Simulation summary

NiCo3Th4Sr (Pmmn), (001) face, treated as non-magnetic / r²SCAN+rVV10 / surface energy 0.5 J/m2
bcc Nb, (110) face / r²SCAN+rVV10 / surface energy 2.5 J/m2; vs lab value: Nb (Im-3m): mean surface energy = 2.1 J/m² (high temperature, near melting point)
Heusler Pd2TiSn (Fm-3m), (110) surface / r²SCAN+rVV10 / surface energy 1.6 J/m2
delta-MoN (P63mc), (10-11) face / r2SCAN meta-GGA / surface energy 2.3 J/m2
Au8Mg (P-62m), (11-22) face / r2SCAN meta-GGA / surface energy 0.9 J/m2
LaMgGa (P-62m), (20-21) surface / r²SCAN+rVV10 / surface energy 1.2 J/m2
Hg2Rh (P4/mmm), (101) face / DFT (PBE) / surface energy 0.9 J/m2
AuGa (Pnma), (100) surface / r2SCAN meta-GGA / surface energy 0.9 J/m2
RhNb (P4/mmm), (100) face / DFT (PBE) / surface energy 2.4 J/m2
B2 PdCu (Pm-3m), (211) surface / r2SCAN meta-GGA / surface energy 1.8 J/m2
RhReZr2 (Fm-3m), (110) face / r²SCAN+rVV10 / surface energy 2.6 J/m2
Zr2KSe4 (P2/m), (001) face, same orientation, cut at a different position / DFT (PBE) / surface energy 0.4 J/m2
CdCuI3 (P-3m1), (10-10) face / optB86b-vdW / surface energy 0.2 J/m2
anti-NiAs-type RhB, (10-11) face / DFT (PBE) / surface energy 1.9 J/m2
NbPbS2 (P3m1), (0001) face / r2SCAN meta-GGA / surface energy 0.1 J/m2
AcTe (Fm-3m), (100) face / r²SCAN+rVV10 / surface energy 0.5 J/m2